DFT results

HfF4(100) with one added HfF4 unit, reaction Hf* + F* + Hhfac(g) → Hf(hfac)* + HF(g) at the added Hf atom (originally bonded to 6 F), 1.52 nm² supercell by ωB97M-V//r2SCAN+rVV10 (remark: not checked against measurements) → reaction energy of the ligand uptake step -0.72 eV
O vacancy near the interface of amorphous Al2O3 on cubic bixbyite In2O3(001), 2.4 Å into the bixbyite In2O3 from interface 1, total charge 0, reaction: the O vacancy + H2 → 2 H on its cations by r2SCAN meta-GGA (remark: one path at one site in one model; the products have a lower arrangement; not checked against measurements) → reverse activation energy 1.31 eV, reaction energy -0.91 eV
the gas-phase dissociative electron attachment e⁻ + ZrCpH2 → ZrH2 + Cp⁻ by B2GP-PLYP-D3(BJ)//ωB97X-D3(BJ) (remark: not checked against measurements) → thermochemical threshold at 0 K 3.02 eV
HfO2 + 3.12 at.% Sr (cation basis), orthorhombic Pbca, antipolar, with 1.56% of O sites empty to balance the dopant charge, polar-phase (111) in-plane lattice, ε∥ = +3%, this phase in its lowest-energy epitaxial orientation, single quasirandom Hf31SrO63 supercell by DFT-LDA (remark: not checked against measurements) → min(apc, bpc, cpc) 5.043 Å, intermediate pseudocubic lattice parameter 5.079 Å, max(apc, bpc, cpc) 5.254 Å
vanadium (space group No. 229), (112) coherent twin boundary, after shear displacement parallel to the boundary plane, starting from the ideal structure by LDA on r2SCAN geometries (remark: not checked against measurements) → fault energy per unit area 263 mJ/m²
OH-terminated amorphous InGaZnO4 (6.9 OH/nm²), reaction O-H* + SiMe3(NMe2) → O-SiMe3* + HNMe2 (first ligand exchange), 1.16 nm² supercell by r2SCAN+rVV10 (remark: this method missed its lab check on barriers; one patch of a glass that a learned potential made) → activation barrier relative to the adsorbed state 0.58 eV, TS energy vs. separated reactants -0.44 eV, reverse activation energy from the adsorbed products 1.06 eV, energetic span δE, max(Ej − Ei) with state j after state i, desorption included 0.58 eV
MnP-type NiSi (space group Pnma), Ge migration by the vacancy mechanism, path: the lowest for long-range travel along one line, on Si's site, paired with a vacancy of Si by RPBE (remark: a rival form or path lies close; not checked against measurements) → migration volume (positive if pressure raises the barrier) 5.2 Å^3, biaxial strain sensitivity of the activation energy for migration, (001) plane, tension positive -75 meV/%, change in migration barrier per unit tensile strain, uniaxial stress along [100] -46 meV/%
diamond cubic silicon, Mg interstitial, net charge +2 e by r2SCAN + T-matrix (remark: not checked against measurements) → phonon-scattering resonance frequency f_res 7.5 THz
an isolated pair of neutral Li and Pb atoms, lowest electronic state found, relative to the separate atoms by scalar-relativistic PBE0 (remark: not checked against measurements; lacks spin-orbit coupling, which matters here) → pair potential V(r) at r = 0.7 Å 157.4 eV, pair potential V(r) at r = 0.8 Å 99.89 eV, pair potential V(r) at r = 0.9 Å 64.21 eV, pair potential V(r) at r = 1 Å 42.02 eV, pair potential V(r) at r = 1.1 Å 28.05 eV, pair potential V(r) at r = 1.2 Å 19.05 eV
β-silicon nitride (space group No. 176), Se atom occupying a N lattice site, N position 2c on the triad axis, defect charge +1, n_defect = 1 × 10²⁰ cm⁻³, carrier–phonon scattering omitted by HSE06 (partly with r2SCAN force constants) + T-matrix and Boltzmann transport (remark: the same calculation in r2SCAN missed its lab check on dopants that give free carriers; the defect's scattering is probably a little low; this method makes the pure crystal's conductivity far too high) → average inverse phonon lifetime due to defects at 2 THz 1.6 ns⁻¹, average inverse phonon lifetime due to defects at 3 THz 34 ns⁻¹, average inverse phonon lifetime due to defects at 4 THz 250 ns⁻¹, average inverse phonon lifetime due to defects at 6 THz 140 ns⁻¹, average inverse phonon lifetime due to defects at 8 THz 100 ns⁻¹, average inverse phonon lifetime due to defects at 12 THz 110 ns⁻¹
ZB gallium arsenide, Ga vacancy, S = 3/2 center, net charge 0, symmetry ~C3v by PBEsol on HSE06 geometries (remark: not a gapped ground state in this method) → integrated spin density summed over all As sites 2.48 electrons, integrated spin density summed over all Ga sites 0.52 electrons
amorphous Ga-Zn oxide (Ga:Zn = 2:1), Zn atom (neighbours O at 1.96, 1.99, 1.99 and 2.06 Å; nearest metal Ga at 2.82 Å; 4.5 Å from the defect) at an O vacancy (charge +1; the missing O was bonded to 1 Ga and 2 Zn; nearest metals Zn at 1.5 Å, Ga at 2.0 Å, Zn at 2.8 Å, Ga at 3.0 Å and Zn at 3.1 Å) by r2SCAN meta-GGA (remark: not checked against measurements; a learned potential made the glass; the isotropic part lacks core polarization; this form is never the stable one in HSE06) → ⁶⁷Zn Fermi contact coupling constant 12.7 MHz, smallest-magnitude principal value of the ⁶⁷Zn hyperfine tensor 12.0 MHz, principal ⁶⁷Zn hyperfine coupling constant of intermediate magnitude 12.2 MHz, largest-magnitude ⁶⁷Zn A-tensor principal component 13.8 MHz
2H-WS2 (space group P63/mmc), Cl on S's site next to N on S's site, 2H polytype, at the measured lattice, charge 0, atom: Cl with 3 W at 2.52 Å, 1 N at 2.77 Å and 6 S at 3.16 to 3.17 Å, part of the defect by HSE06 ΔSCF on r2SCAN geometries (remark: such values missed their lab check, which had only other elements) → ΔEB(Cl 2p) relative to Cl_S (q = +1) -1.04 eV
tetragonal MoSi2(112) slab with Si termination and a NH3 adsorbate layer, supercell area of 1.24 nm² by rev-vdW-DF2 → electron work function at a surface coverage of 0.8 nm⁻² 3.56 eV, mean atoms-in-molecules (Bader) net charge per adsorbate at 0.8 per square nanometre 0.03 e, electron work function at a surface coverage of 3.2 nm⁻² 2.03 eV, mean atoms-in-molecules (Bader) net charge per adsorbate at 3.2 per square nanometre -0.08 e, electron work function at a surface coverage of 4.8 nm⁻² 2.21 eV, mean atoms-in-molecules (Bader) net charge per adsorbate at 4.8 per square nanometre -0.17 e
near-surface outward diffusion of atomic F in the Si-terminated NiSi2(111) slab, F_sub → F_ads at 2.0 atoms nm⁻², minimum-energy sites, subsurface site taken within the first 2.58 Å by BEEF-vdW + harmonic transition-state theory on rescaled rev-vdW-DF2 geometries and vibrations (remark: not checked against measurements; a whole plane shifted sideways, so it may depend on the slab's size; a lower route may have been missed) → lg(k/s⁻¹) at 200 °C 4.9, lg(k/s⁻¹) at 300 °C 6.3, lg(k/s⁻¹) at 400 °C 7.3
C2H2* → CHC* + H* on the Si-terminated NbSi2(10-12) surface by RPBE//rev-vdW-DF2 (remark: not checked against measurements) → reaction energy with each species adsorbed separately 0.01 eV